Computed values

ZrRu₂RhB in P4/mmm | r²SCAN | C11 508 GPa | C12 115 GPa | C13 122 GPa | C33 507 GPa | C44 123 GPa | C66 125 GPa